First-principles data

Formula  Case  Functional  Remark  Result
monoclinic (P21/c) HfO2 with Sc on 6.25% of the cation sites and compensating vacancies on 1.56% of the O sites  clamped to the polar phase's (111) plane at -1% biaxial strain, in its own lowest orientation, one quasi-random Hf30Sc2O63 cell  DFT-PBEsol  not checked against measurements; the monoclinic phase is strongly distorted  mean static permittivity (at fixed strain) 22.0; static permittivity normal to the film (at fixed strain, with its long axis at about 55° to the film's normal, its twofold axis at about 55° to the film's normal and the normal within its acute angle) 21.2; mean optical permittivity 4.91; lowest principal static permittivity (at fixed strain) 15.8; middle principal static permittivity (at fixed strain) 21.4; highest principal static permittivity (at fixed strain) 29.0
(Sc, Nb)-codoped t-HfO$_2$ (P42/nmc) with dopants on 12.5% and 12.5% of cation sites, respectively  0 GPa, Hf$_{24}$Sc$_4$Nb$_4$O$_{64}$ quasirandom supercell, single configuration  DFT-PBEsol  the same calculation in r2SCAN+rVV10 missed its lab check; the tetragonal cell is distorted, and is tetragonal only on average  mean static permittivity (at fixed strain) 44.8; lowest principal static permittivity (at fixed strain) 19.9; middle principal static permittivity (at fixed strain) 45.1; highest principal static permittivity (at fixed strain) 69.4
vacancy-compensated Mn-doped Pca2₁ Hf$_{0.5}$Zr$_{0.5}$O$_2$, Mn on 9.38% of cation sites and vacancies on 4.69% of O sites  0 GPa, Zr$_{15}$Hf$_{14}$Mn$_3$O$_{61}$ quasirandom supercell, single configuration  DFT-r2SCAN  -  mean static permittivity (at fixed strain) 24.9; static permittivity along the long axis a (at fixed strain) 20.9; static permittivity along b (at fixed strain) 25.5; static permittivity along the polar axis c (at fixed strain) 28.3
P21/c HfO$_2$ with 12.5% of the cations replaced by La and 12.5% by Ta  0 GPa, Hf$_{24}$La$_4$Ta$_4$O$_{64}$ quasirandom supercell, single configuration  r2SCAN+rVV10  -  mean static permittivity (at fixed strain) 20.2; lowest principal static permittivity (at fixed strain) 16.1; middle principal static permittivity (at fixed strain) 21.3; highest principal static permittivity (at fixed strain) 23.4